DFT results

We ran RPBE//rev-vdW-DF2 on the reaction MoCl4* + BH2* → MoCl3* + BH2Cl* on Mo(110) (remark: only an estimate, as no saddle converged) and found that its activation energy relative to the separately adsorbed reactants is 1.15 eV.